Calculated properties

crystal	case	functional	remark	result
(101) face of α-cristobalite SiO2 carrying 4.9 NH2 per nm²	etch step (*O)3Si(OH) + H2O(g) + H2O(g) → (*O)2Si(OH)2 + *OH + H2O(g) (H2O breaking the Si-O back bond, with a second H2O as the proton's relay), 1.63 nm² supercell	r²SCAN+rVV10	the surface is metastable, as it has a lower form	length of the new Si-O bond in the product 1.65 Å; length of the new O-H bond in the product 0.98 Å
OH/H2O-terminated GaN(0001) in a 3:1 ratio over all outermost Ga atoms	reaction O-H* + Si2Cl6 → O-Si(SiCl3)Cl2* + HCl (first ligand exchange; SiCl3 = trichlorosilyl), surface cell area 1.05 nm²	r²SCAN+rVV10	the polar slab has an unscreened field	length of the new Si-O bond in the product 1.58 Å
monoclinic HfO2(-111) with hydroxyl coverages of 2.3 OH/nm² (terminal) and 2.3 OH/nm² (bridging)	reaction O-H* + SiH3(NiPr2) → O-SiH3* + HNiPr2 (first ligand exchange), surface cell area 1.31 nm²	r²SCAN+rVV10	-	length of the new Si-O bond in the product 1.61 Å